DFT results

formula, system, functional, remark, "ε(+1/0) − E_VBM, a-In3GaZn2O8 [eV]", "ε(+1/-1) − E_VBM, a-In3GaZn2O8 [eV]"
interstitial H near the interface of amorphous HfO2 on amorphous In3GaZn2O8, "0.6 Å into the amorphous HfO2 from interface 1, bonded to 1 O at charge +1, bonded to 2 Hf + 1 Zn at charge -1", DFT (r2SCAN), one site in one model; one charge is only metastable; the same calculation in HSE06 missed its lab check, 3.85, 2.22